DFT results

Compound & System & Method & Remark & Result \\
\hline
w-CoO(0001) with a bridging OH density of 5.7 × 10¹⁴ cm⁻² (Co native oxide model) & reaction C5H7O2* + H2O → Hacac + OH* at a full inhibitor layer of acetylacetone (enol) (bound by Hacac + OH* → C5H7O2* + H2O; 2.8 per nm²), lateral cell area: 1.40 nm² & rev-vdW-DF2//r2SCAN+rVV10 & r2SCAN+rVV10 missed its lab check on layers' densities and losses; a higher saddle may lie on the way; a lower path may exist; includes a rearrangement of the surface; the saddle may be that of another motion; this method nearly closes the oxide's gap & ETS − EIS, with the adsorbed state as initial state (IS) 1.58 eV \\
OH-terminated amorphous Al2O3 (7.2 OH nm⁻²) & reaction Mo(C6H6)2 → Mo(C6H6)* + C6H6 at a full inhibitor layer of aniline (bound by aniline + OH* → C6H6N* + H2O; 4.5 per nm²), less one molecule per cell,, lateral cell area: 1.11 nm² & rev-vdW-DF2//r2SCAN+rVV10 & not checked against measurements; from a constrained structure, not a true saddle; one patch of a glass that a learned potential made; the constraint may raise the top; the slab has a lower form & ETS − EIS, with the adsorbed state as initial state (IS) 5.13 eV \\
amorphous Si3N4 with 4.3 NH2 and 4.3 NH per nm² & reaction N-H* + MoCl5 → N-MoCl4* + HCl, 1.16 nm² cell & r2SCAN+rVV10 & this method missed its lab check on barriers; includes a surface proton's move; its edge-sharing tetrahedra may be unusually reactive; one patch of a glass that a learned potential made; the slab has a lower form & ETS − EIS, with the adsorbed state as initial state (IS) 1.49 eV \\
Si0.5Ge0.5(100)(2×1) with one F per dimer atom & etch step F2(g) → F (on a further Ge and a further Si) + F (on the site's own Si), with the surface's Ge-Si parted (the first reaction of F2 near the Si-Ge dimer bond of (*Ge)2(*GeF)SiF), site with one Ge atom initially bonded to one F (1.74 Å) and three Si (2.40, 2.41, 2.46 Å), 1.22 nm² surface cell & RPBE//r2SCAN+rVV10 & r2SCAN+rVV10 missed its lab check on barriers; another bond may react more easily; one random arrangement of the alloy; the saddle may be that of another motion & forward activation barrier starting from the adsorbed reactant -0.04 eV; transition state energy with respect to the separated reactants 0.16 eV; barrier height for the reverse reaction 6.16 eV; largest cumulative energy rise between any state and a later one on the reaction pathway 0.20 eV \\
amorphous SiO2 network & reaction Si-O + HCl → Si-Cl + H-O of one molecule with one Si-O bond, bond with the minimum transition-state energy among those sampled & rev-vdW-DF2 on r2SCAN+rVV10 geometries & barely checked against measurements; a learned potential made the glass; probably about 0.2 eV too low, to judge by coupled cluster on molecules; a higher saddle may lie on the way & activation energy relative to the molecule's lowest-energy state next to the bond 0.85 eV \\
Si(100)-(2×1), with one H on each dimer atom & etch step (*Si)2SiBr2 + HBr(g) → (*Si)SiBr3 + *SiH (HBr breaking the Si-Si back bond; once the site has reacted with 1 HBr), 1.18 nm² cell & HSE06-D3(BJ)//r2SCAN+rVV10 with a ωB97M-V cluster correction & r2SCAN+rVV10 missed its lab check on barriers & E(TS) − E(adsorbed reactants) 1.52 eV; TS energy relative to isolated reactants 1.33 eV; backward barrier 1.95 eV \\
AlN(0001), with three F for every four top Al atoms & etch step *AlF2 + HF(g) → *AlF2-F + H (on 1 N) (HF splitting its H-F bond), 1.00 nm² cell & RPBE//r2SCAN+rVV10 & not checked against measurements; the polar slab has an unscreened field & E(TS) − E(adsorbed reactants) 1.34 eV; TS energy relative to isolated reactants 0.27 eV \\
otherwise H-terminated 4H-SiC(000-1) & reaction H(g) + CH3* → CH2* + H2(g) (abstraction by a radical) at a surface C atom, H bonded to a neighbouring C, A = 0.98 nm² per cell & ωB97M-V//r2SCAN+rVV10 with a CCSD(T) cluster correction & r2SCAN+rVV10 missed its lab check on barriers & surface reaction barrier from the adsorbed reactant, E_act 0.36 eV; ETS relative to separated reactants 0.37 eV; Ea,rev (from adsorbed products) 0.71 eV; energetic span δE, max(Ej − Ei) with state j after state i, desorption included 0.37 eV \\
clean W(110) & reaction CF3C2H4SH → C3H4F3S* + H* (by C-H scission), lateral cell area: 1.13 nm² & optB88-vdW//r2SCAN+rVV10 & r2SCAN+rVV10 missed its lab check on barriers & ETS − EIS, with the adsorbed state as initial state (IS) 0.75 eV; ETS relative to the separated reactants -0.92 eV \\
clean Cu(111) & reaction Et2S → C2H5S* + C2H5* (Et2S = diethyl sulfide), lateral cell area: 0.88 nm² & RPBE//r2SCAN+rVV10 & r2SCAN+rVV10 missed its lab check on barriers; a structure isn't fully relaxed & ETS − EIS, with the adsorbed state as initial state (IS) 1.60 eV; ETS relative to the separated reactants 1.77 eV \\
clean monoclinic HfO2(-111) surface & etch step CH3Cl(g) → CH3 (on 1 O) + Cl (on 1 Hf) (CH3Cl breaking its C-Cl bond), lateral cell area of 1.31 nm² & RPBE//r2SCAN+rVV10 & not checked against measurements & forward activation barrier starting from the adsorbed reactant 1.41 eV; transition state energy with respect to the separated reactants 1.51 eV; barrier height for the reverse reaction 2.23 eV; largest cumulative energy rise between any state and a later one on the reaction pathway 1.51 eV \\
bare wz-ZnO(10-10) & ligand transfer O* + MoF6 → O-MoF5* + F*, which hands F to a top Zn atom (originally bonded to 3 O), lateral cell area of 1.34 nm² & r2SCAN+rVV10 & not checked against measurements; a higher saddle may lie on the way; the saddle may be that of another motion & forward activation barrier starting from the adsorbed reactant 0.36 eV; transition state energy with respect to the separated reactants -2.02 eV; barrier height for the reverse reaction 0.06 eV \\